Computed values

Mn_Co at the Σ9 (221)[1-10] STGB in fluorite-type CoSi2, areal solute density 0.79 atoms/nm²
functional: RPBE
remark: not checked against measurements; a lower, rearranged form isn't counted
segregation energy from the same sort of site in bulk CoSi2 (negative if bound) (most stable site): -0.55 eV